Simulation summary

Crystal & Case & Method & Remark & Result \\
\hline
In-Ga-Zn oxide (amorphous, 5:1:6 metal atomic ratio) & Zn atom (bonded to 3 O at 1.89 to 1.92 Å), defect-free, melt-quenched sample 1 & HSE06 on r²SCAN geometries & such values missed their lab check; a learned potential made the glass & quadrupole coupling C_Q of ⁶⁷Zn 50.9 MHz \\
amorphous InGaZnO$_4$ with a low mass density of 5.53 g cm⁻³ & Zn atom (bonded to 4 O; 3.97 Å from the defect) at an O vacancy (charge +2; the missing O was bonded to 1 In, 1 Ga and 2 Zn; nearest metals Ga at 2.4 Å, In at 2.5 Å, Zn at 2.5 Å, Zn at 2.8 Å and Ga at 3.2 Å) & LAK on r²SCAN geometries & such values missed their lab check; a learned potential made the glass; the sign means little, as η is near 1 & quadrupole coupling C_Q of ⁶⁷Zn 16.4 MHz \\
In-Ga-Zn oxide (amorphous, 2:1:2 metal atomic ratio) & Zn atom (neighbours O at 2.02, 2.03 and 2.06 Å; H at 1.63 Å; nearest metal Zn at 2.97 Å; 1.63 Å from the defect) at interstitial H (charge -1; as H on metal; nearest metals Zn at 1.6 Å, Ga at 1.8 Å, In at 3.0 Å, Zn at 3.5 Å and In at 3.5 Å) & r2SCAN meta-GGA & such values missed their lab check; a learned potential made the glass; usually not the lowest form at this charge; includes a lasting rearrangement of the glass & quadrupole coupling C_Q of ⁶⁷Zn 14.8 MHz; field-gradient asymmetry η 0.60 \\
In-Ga-Zn oxide (amorphous, 1:3:6 metal atomic ratio) & Zn atom (bonded to 4 O; to 5 O without the defect; 3.96 Å from the defect) at an O vacancy holding two H (charge 0; as two H on metals; the missing O was bonded to 1 In, 1 Ga and 2 Zn; nearest metals Ga at 1.8 Å, Zn at 1.8 Å, Zn at 2.5 Å, In at 2.9 Å and Zn at 3.5 Å) & LAK on r²SCAN geometries & such values missed their lab check; a learned potential made the glass; includes a lasting rearrangement of the glass & quadrupole coupling C_Q of ⁶⁷Zn 20.0 MHz \\